CrCu3Al2 (Cmmm) | PBEsol | average DOS within approximately ±0.2 eV of the Fermi level: 0.524 states/eV per atom | spin polarization near E_F: -3.17 % | highest spin moment of any atom: 2.966 μB | MAE (positive for easy axis): -0.006 meV per atom | MAE density (easy axis if positive): -0.080 MJ/m³ | orbital magnetic moment of the most magnetic element: -0.019 μB
Pd5AuBi (P4/mmm) | r2SCAN | average DOS within approximately ±0.2 eV of the Fermi level: 0.605 states/eV per atom | shear modulus (VRH average): 36.22 GPa | modulus of elasticity (Hill average): 100.2 GPa | elastic stiffness constant C11: 168.0 GPa | elastic stiffness constant C12: 121.7 GPa | elastic stiffness constant C13: 132.9 GPa
BaIn4GeSi2 (P4/mmm) | BEEF-vdW | average DOS within approximately ±0.2 eV of the Fermi level: 0.457 states/eV per atom
Cu5AuSn2 (Amm2), -2.25% biaxial strain in the (001) plane, other dimensions held | PBEsol | average DOS within approximately ±0.2 eV of the Fermi level: 0.247 states/eV per atom | E_strain: 15.22 meV per atom | mean in-plane stress (negative in compression): -7.525 GPa
Co2PdCu2 (C2/m) | PBEsol | average DOS within approximately ±0.2 eV of the Fermi level: 0.797 states/eV per atom | spin polarization near E_F: -61.46 % | highest spin moment of any atom: 1.638 μB
Zr3NbCN3 (P4/mmm) | LDA | average DOS within approximately ±0.2 eV of the Fermi level: 0.360 states/eV per atom
Hf2NbMo3 (R-3m) | HSE06 | average DOS within approximately ±0.2 eV of the Fermi level: 0.451 states/eV per atom
ZrSi2 (Cmcm) | PBEsol | average DOS within approximately ±0.2 eV of the Fermi level: 0.230 states/eV per atom